Simulation summary

compound & space group & system & theory & remark & result \\
\hline
polar orthorhombic (Pca21) HfO2 & - & (101) film at 0% biaxial strain, uniform polarization reversal with oxygen crossing the cation planes, through Pbcm & r²SCAN+rVV10 & this method missed its lab check; real films switch at far lower fields & intrinsic switching field from the maximum slope of the energy path, forward 17.8 MV/cm; intrinsic Ec from the steepest slope of the path (backward) 17.9 MV/cm \\
the reaction CHC(O)CHO* + O* → CHC(O)CO* + OH* on Cu(111) & - & - & RPBE//rev-vdW-DF2 & - & reaction barrier referenced to the separately adsorbed reactants 1.00 eV \\
4H-SiC & P63mc & Cu on Si's site, 4H polytype, charge 0, spin 3/2, on the hexagonal site of Si, about C3v symmetry, nucleus: C with 3 Si at 1.86 Å and 1 Cu at 2.02 Å, 2.02 Å from the atom with the most spin & PBEsol on HSE06 geometries & - & A_iso(¹³C) 15.0 MHz; axial component b of the carbon-13 hyperfine tensor (A∥ = a + 2b) 8.71 MHz; Voronoi spin population of the atom 0.330 electrons \\
GaCl3 adsorbed at the hydroxylated (001) surface of anatase TiO2, with a terminal OH density of 4.7 nm⁻² & - & molecular adsorbate, areal density 0.78 nm⁻² & r²SCAN+rVV10 & the real surface's reconstruction is left out & closest bonding distance of adsorbate Ga to surface O 1.91 Å; d_min(H···Cl) for O-H···Cl hydrogen bonds donated by the surface 2.27 Å; largest Δd(Ga-Cl) on adsorption 0.063 Å \\
In(NMe2)3 adsorbed on hydroxylated bixbyite In2O3(111), with 3.4 bridging OH per nm² & - & coverage 0.56 per nm², reacted: InC6H19N3 (with H from the surface, on In and O) & ωB97M-V//r²SCAN+rVV10 & not checked against measurements; counts from the monomer, though the vapour can be largely dimers; other products may be lower & adsorption energy of the reacted state relative to the gas-phase molecule (negative if exothermic) -3.30 eV \\
W/o-Hf0.5Zr0.5O2/W stack in short circuit ((001)-oriented Pca2_1 film, (110)-oriented metal) & - & single-domain ordered alloy film of 8 cation planes, atomically sharp contacts to bcc tungsten strained to match it, P with respect to cubic fluorite, 1/6 additional oxygen per outermost cation at the upper contact, polarized toward that contact & LDA on r²SCAN+rVV10 geometries & not checked against measurements & ΔΦBn (top interface, vs. stoichiometric interface) -0.01 eV \\
w-AlN & - & C–vacancy defect pair (C_N–V_N), minimum-energy configuration at every charge state & HSE06 & not checked against measurements & charge-state transition level (+1/0) referenced to the VBM 1.45 eV; pressure coefficient of ε(+1/0) − EV -21 meV/GPa; rate of change with pressure of EC − ET for the (+1/0) level 65 meV/GPa \\
amorphous Si3N4, surface groups: 4.3 NH2/nm² + 4.3 NH/nm² & - & reaction Mo(CO)6 → MoC6O6(NH2)* (in which the surface's Si-N bond parts, with what it took from the surface in brackets) at a full inhibitor layer of butylamine (bound by BuNH2 → C4H11N*; 1.7 per nm²), at a gas pressure of 10 Pa, in a 1.16 nm² simulation cell & transition-state theory on r²SCAN+rVV10 & not checked against measurements; its edge-sharing tetrahedra may be unusually reactive; one patch of a glass that a learned potential made; the slab has a lower form; with estimated vibrations & log10(ν / s⁻¹) of the reaction out of the adsorbed state at 250 °C 10.1; log10 of the rate constant from the adsorbed state in s⁻¹ at 250 °C 0.3 \\
InGaZnO4 in the amorphous state & - & O atom (bonded to 1 Ga and 2 Zn; 3.47 Å from the defect) at an O vacancy holding two H (charge +2; as one H on metal and a hydroxyl; the missing O was bonded to 1 Ga and 3 Zn; nearest metals Zn at 1.8 Å, Zn at 1.9 Å, Zn at 2.7 Å, Ga at 3.1 Å and In at 3.4 Å) & r2SCAN & not checked against measurements; a learned potential made the glass; without the cell's charged background, about 0.2 eV higher per unit of positive charge; with the core hole its sign may differ & initial-state O 1s core-level binding energy shift relative to the O average in the defect-free film -0.34 eV; initial-state ΔBE(O 1s) vs. the same atom without the defect 0.20 eV \\
Sn–O bond cleavage in Sn(OH)3-OSn(OH)3 (a cluster model of SnO2) by HBr in aqueous solution & - & microsolvated by 3 additional H2O, c(preassociated etchant) = 1 mol/L, entering ligand first adds to the metal center & PBE0-D3(BJ)/SMD//B3LYP-D4 & this method missed its lab check; the change with temperature is unreliable; the metal has fewer neighbors than in many solids, so may react far more easily than its film; the metal may hold too few waters; ωB97M-V's barriers on metals are below measured ones; forms with a further bridge, which can be much lower, were left out & log10 of the reaction rate per bond in 1/s from the Eyring equation at 80 °C with the preassociated etchant complex at 1 M 6.2 \\
Mo & Im-3m & isolated 1.12 nm thick (110) slab, 5-atomic-layer slab, ordered F adsorption on the top side at a coverage of 7.1 × 10¹⁴ atoms/cm², conduction along [1-1-1] at 300 K & PBEsol on rescaled r²SCAN geometries & not checked against measurements & ballistic conductance divided by width (Gb/W) 15.6 G₀/nm; ballistic conductance per unit cross-sectional area 1.09 ×10¹⁵ S/m²; area-normalized ballistic conductance relative to bulk 0.844; conductivity relative to bulk at the same constant relaxation time 0.578; fraction of the adsorbate-free film's ballistic conductance along the same lattice direction 0.766 \\
Co grown pseudomorphically on the clean TiC(100) surface & - & 3 ML & r²SCAN+rVV10 & - & work function Φ 4.20 eV; d_min(first layer–C_sub) 1.89 Å; net Bader charge per atom of the first layer 0.05 e; absolute value of the Hirshfeld-projected spin moment per atom, top layer 1.96 μB; d-band center of the topmost atomic layer (EF = 0) -1.71 eV \\
the gas-phase ligand exchange RuCl4 + BH3 → RuHCl3 + BH2Cl & - & - & ωB97M-V//ωB97X-D3(BJ) & not checked against measurements; a ground state's spin is unsure & ΔHTS (298 K, singlet, step 2 of 2, vs. separated reactants) -94.6 kJ mol⁻¹ \\
K adatom defect on a suspended 1T-PtS2 monolayer & - & - & r²SCAN+rVV10+SOC & such values missed their lab check & charge-state transition level (+1/0) referenced to the VBM 1.56 eV; charge-state transition level (+1/0) under the CBM 0.46 eV; CTL (+1/0) w.r.t. vacuum -5.04 eV; charge-state transition level (0/−1) referenced to the VBM 2.38 eV; charge-state transition level (0/−1) under the CBM -0.37 eV; CTL (0/-1) w.r.t. vacuum -4.21 eV \\
Ru(0001)-(2×2) with 0.25 ML of O in hcp sites & - & reacted SiMe3Cl (split into C3H9Si (on O) and Cl (on Ru)), coverage = 0.99/nm2 & r²SCAN on r²SCAN+rVV10 geometries & other products may be lower & surface work function in the presence of the adsorbate 4.61 eV \\
ordered Hf0.5Zr0.5O2 & Pc & N on the O site (N_O), polar orthorhombic phase, Hf and Zr in alternate (001) planes, charge +2, spin 1/2, on the O site with 2 Hf and 1 Zr at a mean 2.11 Å, about C1 symmetry, nucleus: Zr with 7 O at 2.02 to 2.45 Å, 3.25 Å from the atom with the most spin & HSE06 & the isotropic part is numerically unsure by about 3 MHz; the isotropic part lacks core polarization & zirconium-91 principal hyperfine coupling (smallest in magnitude) -11.0 MHz; intermediate-magnitude principal value of the ⁹¹Zr hyperfine tensor -11.2 MHz; zirconium-91 principal hyperfine coupling (largest in magnitude) -17.7 MHz \\
RhCl2 on the (111) surface of rhodium precovered with 9.9 oxygen atoms per nm² & - & lateral cell area: 1.01 nm² & rev-vdW-DF2 & the layer rearranges into a higher form than its reference, and a lower one may exist; the search may have missed a lower arrangement of the layer & nearest-neighbor distance from adsorbate Rh to surface Rh 2.42 Å; shortest interfacial Cl–Rh bond, adsorbate Cl to surface Rh 2.40 Å; longest intra-adsorbate Rh-Cl bond length 2.36 Å \\
amorphous GaZnO_x (Ga/Zn = 5/1) & - & Ga atom (neighbours O at 1.75, 1.78 and 1.82 Å; nearest metal Ga at 3.01 Å; 2.43 Å from the defect) at an O vacancy (charge +2; the missing O was bonded to 2 Ga and 2 Zn; nearest metals Ga at 2.2 Å, Ga at 2.4 Å, Zn at 2.5 Å, Zn at 2.7 Å and Ga at 3.0 Å) & HSE06 ΔSCF on r²SCAN geometries & not checked against measurements; a learned potential made the glass; includes a lasting rearrangement of the glass; without the cell's charged background, about 0.2 eV higher per unit of positive charge & XPS chemical shift ΔEb of the Ga 2p level relative to its mean in the defect-free film 1.29 eV \\
amorphous InZnO_x (In/Zn = 1/3) & - & Zn atom (bonded to 4 O at 1.93 to 2.04 Å), quenched, defect-free, sample ID 1 & HSE06 on r²SCAN geometries & such values missed their lab check; a learned potential made the glass & C_Q(⁶⁷Zn) 23.4 MHz \\
aqueous cleavage of the Si-O bond of Si(OH)2-O in the ring Si(OH)2O(SiH2O)2 (a cluster model of strained SiO2) by water (helped by H3PO4) & - & explicit solvation by 3 further H2O, 1 mol dm⁻³ etchant, by an associative mechanism & ωB97M-V/SMD//B3LYP-D4 & this method missed its lab check; the change with temperature is unreliable & Gibbs energy of activation at 80 °C taken as the largest increase from the reactants or any preceding minimum 96.0 kJ mol⁻¹; log10 of the pseudo-first-order Eyring rate constant per bond in s⁻¹ at 80 °C and 1 mol/L etchant -1.3; Gibbs energy of activation at 160 °C taken as the largest increase from the reactants or any preceding minimum 115.0 kJ mol⁻¹; log10 of the pseudo-first-order Eyring rate constant per bond in s⁻¹ at 160 °C and 1 mol/L etchant -0.9 \\
amorphous In-Ga-Zn oxide (In:Ga:Zn = 2:3:1) & - & Ga atom (with a share of the trapped electrons; neighbours O at 1.84, 1.87 and 2.29 Å; nearest metal Ga at 2.48 Å; 1.45 Å from the defect) at an O vacancy (charge 0; the missing O was bonded to 1 In and 2 Ga; nearest metals Ga at 1.4 Å, Ga at 1.7 Å, In at 2.3 Å, Ga at 3.5 Å and Zn at 3.6 Å) & r²SCAN ΔSCF & not checked against measurements; a learned potential made the glass & XPS chemical shift ΔEb of the Ga 2p level relative to its mean in the defect-free film -0.02 eV \\
gaseous Ir(hfac)(CO) & - & name: carbonyl(hexafluoroacetylacetonato)iridium & binary-encounter-Bethe (BEB) theory on Hartree-Fock orbitals with an ωB97M-V threshold & not checked against measurements; Hartree-Fock's electronic state may differ from DFT's & total electron ionization cross section at 10 eV 0.248 Å²; total electron ionization cross section at 12 eV 0.900 Å²; total electron ionization cross section at 15 eV 2.25 Å²; total electron ionization cross section at 20 eV 4.91 Å²; total electron ionization cross section at 30 eV 11.5 Å²; total electron ionization cross section at 50 eV 18.8 Å² \\
AlF3 (amorphous) & - & reaction Al* + 3 F* + 2 HCl(g) → Al vacancy + AlFCl2(g) + 2 HF(g) at a top Al atom (originally bonded to 5 F), A = 1.39 nm² per surface cell & RPBE//r²SCAN+rVV10 & r2SCAN+rVV10 missed its lab check on which materials etch; one site of one small amorphous model & net reaction energy per atom removed 2.83 eV \\
ZnO(10-10) (wurtzite, P6_3mc, bare surface) & - & reaction ZnCl2(CH3CN)* + CH3CN(g) → ZnCl2(CH3CN)2* at a top Zn atom (originally bonded to 3 O), A = 1.34 nm² per surface cell & r²SCAN+rVV10 & not checked against measurements; a state may be metastable & reaction energy for uptake of the ligand -0.55 eV \\